At the DFT-r2SCAN level, V_N in a monoclinic-HfO2(010) stack between TiN(001) electrodes (electrode surface layer at interface 1, local coordination 5×Ti, areal concentration 9.4×10¹³ cm⁻²) (remark: one site in one model) shows a shortest distance across the vacancy, Ti-Ti of 3.02 Å.